DFT results

PBE predicts that molybdenum at the manganese position in Mn-Sn compound MnSn2 [I4/mcm, no. 140] (dopant: Mo, 12.5%) has an a of 6.653 Å, a c of 5.412 Å, a doped-site bond distance d_avg, averaged over the 10 nearest neighbours of 2.835 Å and a ΔV/V (per-atom volumes) of 1.225 %.

PBEsol gives ordered In0.75Ga0.25P [Amm2, no. 38] ((001) biaxial strain, ε_∥ = -0.75%) an a of 4.048 Å, a lattice parameter b of 8.100 Å and a c of 11.64 Å.

PBEsol predicts that the hafnium molybdenum nitride HfMoN2 [P-6m2, no. 187] has an a of 2.975 Å, a c of 5.498 Å, a density of 11.92 g/cm3, an average nearest-neighbor distance ⟨d_NN⟩ of 2.179 Å and a smallest interatomic separation of 2.158 Å.

PBEsol gives the titanium vanadium silicide TiVSi4 [F222, no. 22] an a of 4.649 Å, a lattice parameter b of 8.037 Å, a c of 8.400 Å, a density of 4.468 g/cm3, an average nearest-neighbor distance ⟨d_NN⟩ of 2.483 Å and a smallest interatomic separation of 2.475 Å.

PBEsol predicts that the Au-Sn compound AuSn4 [C2/c, no. 15] has an a of 6.545 Å, a lattice parameter b of 11.79 Å and a c of 6.464 Å.

PBE gives a (11-20)-oriented slab of AlBN2 (t_film ≈ 9 Å, surface ∥ parent {110}_cubic) an a of 4.964 Å, a lattice parameter b of 4.972 Å, an average nearest-neighbor distance ⟨d_NN⟩ of 1.598 Å and a vertical height h between the lowest and highest atoms of 7.473 Å.

PBE predicts that C substituting for N in cubic Hf3N4 [I-43d] (1 in 16) has an a of 6.721 Å, a doped-site bond distance d_avg, averaged over the 9 nearest neighbours of 2.416 Å and a ΔV/V (per-atom volumes) of 0.428 %.

PBEsol predicts that P substituting for Si in SnGeSi [P-3m1] (25% P) has an a of 4.191 Å, a c of 9.972 Å, a doped-site bond distance d_avg, averaged over the 4 nearest neighbours of 2.421 Å and a ΔV/V (per-atom volumes) of -0.576 %.

r²SCAN gives selenium at the phosphorus position in β-BaZn2P2 (1 in every 10 substituted) an a of 4.039 Å, a c of 13.18 Å, a doped-site bond distance d_avg, averaged over the 4 nearest neighbours of 2.650 Å and a ΔV/V (per-atom volumes) of 1.091 %.

PBE gives ordered Ga0.5Al0.5Sb [R3m, no. 160] an a of 4.402 Å and a c of 21.55 Å.

PBE gives ordered Rb0.5K0.5H [R-3m, no. 166] an a of 4.136 Å and a c of 20.31 Å.

PBE predicts that substitutional copper in Au (1 in every 27 substituted) has an a of 4.140 Å, a doped-site bond distance d_avg, averaged over the 12 nearest neighbours of 2.883 Å and a ΔV/V (per-atom volumes) of -1.041 %.

rVV10 predicts that Zr3TiS5Se3 [P3m1] has an a of 3.693 Å and a c of 23.73 Å.

PBEsol gives GeSi4C [P3m1, no. 156] an a of 3.646 Å, a c of 9.039 Å, a density of 3.143 g/cm3, an average nearest-neighbor distance ⟨d_NN⟩ of 2.141 Å and a smallest interatomic separation of 1.901 Å.

PBEsol gives Sn substituting for Sb in In2PSb [P-4m2] (1 in 8) an a of 4.371 Å, a c of 6.237 Å, a doped-site bond distance d_avg, averaged over the 4 nearest neighbours of 2.745 Å and a ΔV/V (per-atom volumes) of 0.095 %.

PBE+D3(BJ) gives Mo3ReS8 [Imm2] an a of 3.133 Å, a lattice parameter b of 24.13 Å and a c of 5.454 Å.